Simulation summary

| Compound | Space group | Method | Result |
|---|---|---|---|
| SrNiRuO6 | C2 | r2SCAN+U | mean Ru spin magnetic moment including the spin polarization it induces 2 μ_B |
| EuPtSi | P2_13 | r2SCAN+U | mean Eu spin magnetic moment including the spin polarization it induces 7.03 μ_B |
| Na2BaMn(PO4)2 | P-3m1 | r2SCAN+U | mean Mn spin magnetic moment including the spin polarization it induces 5 μ_B |
| Li6OsO6 | R-3 | r²SCAN | mean Os spin magnetic moment including the spin polarization it induces 1.96 μ_B |